Computed values

| crystal | space group | system | method | remark | calculated smallest direct gap [eV] |
|---|---|---|---|---|---|
| InAl3BiAs3 | Pm | - | AM05 | doubtful: the gap is so narrow that the bands may be crossed or inverted | 0.122 |
| AgCuZnSnTe₄ | #82 | - | HISS | - | 0.694 |
| Na₂TlInF₆ | #146 | +4.5% shear deformation between [0001] and [112̄0] | HSE06 | - | 5.526 |
| ordered Sc₀.₅Al₀.₅N | #156 | biaxially strained by +2% in the (112̄0) plane, cell otherwise fixed | HSE06 | - | 4.388 |
| NO2 | P-1 | at 2 GPa | HSE06+D3 | - | 4.099 |
| Cs₂SrPb₂Se₄ | #12 | -0.5% (001) biaxial strain | DD-RSH-CAM | - | 2.141 |
| RbYO2 | P63/mmc | - | RS-DDH | - | 6.278 |
| Ag₂CdGeTe₂Se₂ | #5 | +1.5% (100) biaxial strain | GW (G₀W₀@r2SCAN) | - | 0.561 |